Computed values

Compound	System	Theory	Remark	Activation energy of the vacancy hop relative to Ru's own (barrier difference less binding) [eV]
Ti at an Ru site in a-Ru70Ta30	site average	RPBE on r2SCAN geometries	the same calculation in r2SCAN missed its lab check; a learned potential made the glass; only 2 sites gave a value; sites were chosen for an easy hop of the host's atom	-0.64